First-principles data

- B2PSb (R3m), neutral fluorine at an interstitial site (F_i), 32-atom cell: PBEsol (remark: doubtful: the moment doesn't fit the electron count, so bands are partly filled on this k-mesh) total magnetization of the cell 0.556 μ_B, highest spin magnetic moment among all atomic sites 0.047 μ_B
- SnGe2C (P-6m2), neutral vacant germanium site (VGe) (next to 1 C), 32-atom cell: r2SCAN+D3(BJ) (remark: doubtful: the moment doesn't fit the electron count, so bands are partly filled on this k-mesh) total magnetization of the cell 0.834 μ_B, highest spin magnetic moment among all atomic sites 0.471 μ_B
- Tl2HgSiTe4 (I-42m), neutral Hg vacancy, 32-atom cell: mBEEF (remark: doubtful: the moment doesn't fit the electron count, so bands are partly filled on this k-mesh) total magnetization of the cell 1.21 μ_B, highest spin magnetic moment among all atomic sites 0.143 μ_B
- HfV2WO10 (P4), neutral vacant oxygen site (Va_O) (next to 1 V), 28-atom cell: vdW-DF-cx total magnetization of the cell 2 μ_B, highest spin magnetic moment among all atomic sites 0.757 μ_B
- Cs2Mn3Te4 (Ibam), neutral vacant manganese site (VMn) (site 2 of 2), 36-atom cell: LC-ωPBE (remark: not the ground state) total magnetization of the cell 53 μ_B, highest spin magnetic moment among all atomic sites 4.662 μ_B
- pyrochlore Ca2Nb2O7, iron-for-niobium substitution (FeNb), 1 in 8: PBEsol total magnetization of the cell 3 μ_B, highest spin magnetic moment among all atomic sites 2.094 μ_B
- In3Ga3As2Sb4 (P3m1), neutral arsenic-on-gallium antisite (AsGa) (site 1 of 3), 36-atom cell: PBEsol (remark: doubtful) total magnetization of the cell 0.327 μ_B, highest spin magnetic moment among all atomic sites 0.033 μ_B
- HCuOF (P2_1/c), zinc-for-copper substitution (ZnCu), 1 in 8: PBEsol total magnetization of the cell 1 μ_B, highest spin magnetic moment among all atomic sites 0.623 μ_B
- SnCr2Te4 (I4_1/amd), neutral vacant tellurium site (VTe), 28-atom cell: AM05 (remark: doubtful: the moment doesn't fit the electron count, so bands are partly filled on this k-mesh) total magnetization of the cell 26.85 μ_B, highest spin magnetic moment among all atomic sites 3.660 μ_B
- ferroelectric orthorhombic HfO2, yttrium-for-hafnium substitution (YHf), 25% Y: BEEF-vdW total magnetization of the cell 1 μ_B, highest spin magnetic moment among all atomic sites 0.243 μ_B
- GeSi5N8 (I-4), neutral N interstitial, 28-atom cell: r2SCAN total magnetization of the cell 1 μ_B, highest spin magnetic moment among all atomic sites 0.385 μ_B
- CsRbLi4Sb2 (Pmm2), neutral vacant antimony site (VSb) (site 2 of 2), 32-atom cell: HISS (remark: doubtful) total magnetization of the cell 1 μ_B